Computed values

crystal & symmetry & system & method & remark & result & measured \\
\hline
monoclinic ordered Sn0.75Ge0.25Se & Pm & -1% (001) biaxial strain & rev-vdW-DF2 & - & hole mass (harmonic mean over directions) 0.208 m_e; energy relative to the unstrained cell 1.557 meV/atom; mean in-plane stress, positive in tension -0.904 GPa & - \\
Ba3Sn2TiO9 & P4/mmm & -0.8% biaxial strain in the (100) plane & GGA-PBEsol & doubtful & hole mass (harmonic mean over directions) 1.171 m_e & - \\
LiMg6GaO8 & P4/mmm & - & vdW-DF-cx & - & hole mass (harmonic mean over directions) 1.415 m_e & - \\
orthorhombic Al5 As6 Ga1 & Pmm2 & - & GGA-PBE & - & hole mass (harmonic mean over directions) 0.200 m_e & - \\
orthorhombic Ba1 Hf1 O6 Pb1 Zr1 & Pmmm & uniaxially strained by -2% along [010] & r²SCAN & doubtful & hole mass (harmonic mean over directions) 0.572 m_e & - \\
hexagonal In2 O5 Zn2 & P63/mmc & - & GGA-PBEsol & - & hole mass (harmonic mean over directions) 2.374 m_e & - \\
rhombohedral Bi1 Li2 Nb1 O6 & R3 & +4.5% equibiaxial strain in (0001), other strain components zero & GGA-PBEsol & doubtful & hole mass (harmonic mean over directions) 3.457 m_e & - \\
cubic BaZrO3 & Pm-3m & +2.4% uniaxial strain along [111], other dimensions held & GGA-PBEsol & doubtful & hole mass (harmonic mean over directions) 1.191 m_e & - \\
HfMoO5 & Pm & +3% uniaxial strain along [100] & DFT-LDA & - & hole mass (harmonic mean over directions) 1.955 m_e & - \\
monoclinic O6 Pb2 Sn1 Zr1 & Cm & - & r²SCAN & - & hole mass (harmonic mean over directions) 0.694 m_e; energy relative to the P4mm structure -6.69 meV/atom & - \\
trigonal ordered Ge0.5Si0.5C & P3m1 & - & r²SCAN & - & hole mass (harmonic mean over directions) 0.536 m_e & - \\
monoclinic Ge1 N8 Pb1 Si4 & Pm & - & GGA-PBE & - & hole mass (harmonic mean over directions) 1.576 m_e & - \\
orthorhombic Ca2 O6 Sn1 Ti1 & Pmm2 & at 8 GPa & GGA-PBEsol & doubtful & hole mass (harmonic mean over directions) 1.764 m_e & - \\
Ba2ZrTiO6 & P4/mmm & +1% uniaxial strain along [001] & GGA-PBEsol & doubtful & hole mass (harmonic mean over directions) 1.171 m_e & - \\
cubic Al1 Sb1 & F-43m & constrained to the GaSb lattice & GGA-PBEsol & - & hole mass (harmonic mean over directions) 0.160 m_e & unstrained Al1 Sb1 (F-43m): hole mass 0.39 m_e \\
tetragonal Cs2 Ni1 O2 & I4/mmm & -1.6% (001) biaxial strain & GGA-PBEsol & doubtful & hole mass (harmonic mean over directions) 2.561 m_e & - \\
rhombohedral BiAlO3 & R3c & -0.75% biaxial strain in the (0001) plane & r2SCAN+D4 & - & hole mass (harmonic mean over directions) 1.663 m_e; energy relative to the unstrained cell 1.904 meV/atom; mean in-plane stress, positive in tension -3.366 GPa & - \\
15R-SiC & R3m & - & GFN1-xTB (tight binding) & - & hole mass (harmonic mean over directions) 0.917 m_e & SiC (6H, P63mc): hole mass 1 m_e (single overall value) \\
hexagonal Al3 N8 Ta3 & P-6 & - & GGA-PBE & doubtful & hole mass (harmonic mean over directions) 1.460 m_e & - \\
trigonal As1 Bi1 Ca1 Mg2 & P3m1 & - & PBEsol+D3(BJ) & - & hole mass (harmonic mean over directions) 0.155 m_e & - \\
orthorhombic Al2 B1 Ga1 N4 & Pmm2 & - & PBE+D3(BJ) & - & hole mass (harmonic mean over directions) 1.742 m_e & - \\
monoclinic ordered Ta0.5Nb0.5VO5 & Pm & +1% equibiaxial strain in (100), other strain components zero & WC & - & hole mass (harmonic mean over directions) 4.015 m_e & - \\
orthorhombic ordered MoS1.5Te0.5 & Pmn21 & - & optB86b-vdW & - & hole mass (harmonic mean over directions) 0.944 m_e & - \\
cubic CsSnBr3 & Pm-3m & -1% (110) biaxial strain & r²SCAN & - & hole mass (harmonic mean over directions) 0.058 m_e; energy relative to the unstrained cell 1.003 meV/atom; mean in-plane stress, positive in tension -0.381 GPa & - \\
demicheleite-(Cl) (BiSCl) & Pnma & uniaxially strained by -1.5% along [010] & r2SCAN+rVV10 & - & hole mass (harmonic mean over directions) 0.691 m_e & - \\
In3Al5P8 & Cm & - & optB88-vdW & - & hole mass (harmonic mean over directions) 0.301 m_e & - \\
orthorhombic ordered Hf0.75Zr0.25O2 & Amm2 & uniaxially strained by -2.4% along [010] & GGA-PBEsol & - & hole mass (harmonic mean over directions) 1.129 m_e; energy relative to the unstrained cell 5.131 meV/atom; uniaxial stress, positive in tension -6.161 GPa & - \\
Ba3HfTi2O9 & Pmm2 & - & GGA-PBE & doubtful & hole mass (harmonic mean over directions) 1.331 m_e & - \\
B2NP & P-6m2 & at 6 GPa & r2SCAN+rVV10 & - & hole mass (harmonic mean over directions) 0.104 m_e & - \\
rhombohedral Ag1 S2 Sb1 & R3m & - & GGA-PBE & - & hole mass (harmonic mean over directions) 0.650 m_e; shear modulus (Hill average) 14.14 GPa; Young's modulus (Hill average) 38.96 GPa; elastic constant C11 70.90 GPa; elastic constant C12 33.37 GPa & - \\
orthorhombic Li2 Na1 O3 & Amm2 & - & GGA-PBEsol & - & hole mass (harmonic mean over directions) 2.551 m_e & - \\
Ge2Si3 & Cm & -1% biaxial strain in the (010) plane & GGA-PBEsol & doubtful: the gap is so narrow that the bands may be inverted & hole mass (harmonic mean over directions) 0.169 m_e & - \\